[r2SCAN ΔSCF on r2SCAN+rVV10 geometries] clean (001)-oriented monoclinic HfO₂ surface, surface Hf atom (bonded to 6 O, and to O of the adsorbate; 1.2 Å below the adsorbate-free surface's top heavy atom) beside adsorbed atomic O, coverage 0.95 per nm² (remark: its lab check passed, but had no case like this; the surface is metastable, as it has a lower form; its calibration, in a metal, may not carry over; less sure for a transition metal in a compound): Hf 4f7/2 core-level binding energy (CLBE, from the surface's pre-adsorption vacuum level, aligned to one measured peak) = 22.09 eV